crystal & symmetry & system & functional & remark & result \\
\hline
C & Fd-3m & Ti on C's site, net spin 1 μB at charge +1 and 0 μB at charge 0 & HSE06 hybrid DFT & - & E(+1/0) - E_VBM 0.05 eV; E_CBM - E(+1/0) 5.25 eV \\
HfO2 & Pca21 & C on O's site next to Y on Hf's site, in its lowest form at each charge & DD-r2SCAN & its two charges lie on unlike sites or axes; not checked against measurements & E(0/−1) - E_VBM 3.82 eV; d(E_T − E_V)/dp, 0/-1 level 8 meV/GPa; pressure derivative of the (0/-1) level depth below the conduction-band minimum 3 meV/GPa \\
Ga on In's site beside a vacancy of Se in free-standing monolayer InSe & - & - & dielectric-dependent range-separated hybrid r2SCAN & such values missed their lab check & E(0/−1) - E_VBM 2.59 eV; E_CBM - E(0/−1) 0.59 eV; vacuum-referenced (0/-1) charge transition level -4.36 eV; E(−1/−2) - E_VBM 3.24 eV; E_CBM - E(−1/−2) -0.06 eV; vacuum-referenced (-1/-2) charge transition level -3.71 eV \\
4H-carborundum & No. 186 & complex formed by F in an interstitial position and a Si-on-C antisite, ground-state structure at each charge state q & HSE06 hybrid DFT & not checked against measurements & E(+3/+1) - E_VBM 0.69 eV; d(E_T − E_V)/dp, +3/+1 level 16 meV/GPa; pressure derivative of the (+3/+1) level depth below the conduction-band minimum -14 meV/GPa \\